DFT results

[HSE06@PBE] monoclinic Sb4S3Te3 (space group Cm), 2D slab, 1-layer slab (remark: doubtful): ionization energy = 5.27 eV